Crystal & Symmetry & Case & Functional & Ionization potential [eV] \\
\hline
LaYO2(O2) & Cm & (010) surface, ending in LaYO2(O2) over LaYO2(O2), from the bulk band edges & DFT-r2SCAN & 4.70 \\
rubidium tetrafluoroaluminate (RbAlF$_4$) & P4/mbm & (001)-oriented surface, terminated by a half-occupied layer of Rb, with F beneath, from the bulk band edges & DFT-HSE06 & 7.38 \\
(11-1)-oriented ordered Hf$_{0.5}$Zr$_{0.5}$O$_2$ surface & P2$_1$/c & O-terminated, with HfZrO$_2$ beneath, from the bulk band edges & DFT-r2SCAN & 7.67 \\
magnesium cobalt sulfide (MgCo$_2$S$_4$) & Fd-3m & (110)-oriented surface, S-terminated, with Co beneath, from the bulk band edges & DFT-r2SCAN & 6.48 \\
MnGe(BO3)2 & R-3 & (01-12) surface, ending in B over O, from the bulk band edges & DFT-HSE06 & 7.84 \\
scandium orthotantalate (ScTaO$_4$) & Pnc2 & (010)-oriented surface, O-terminated, with O and ScTa beneath, from the bulk band edges & DFT-HSE06 & 8.95 \\
(100)-oriented Na$_4$Ge$_2$Se$_5$ surface & P-1 & terminated by a half-occupied layer of Na, with Se and Na beneath, from the bulk band edges & DFT-HSE06 & 5.32 \\
(100)-oriented CaTe$_2$O$_5$ surface & P2$_1$/c & O-terminated, with Te beneath, from the bulk band edges & DFT-r2SCAN & 7.04 \\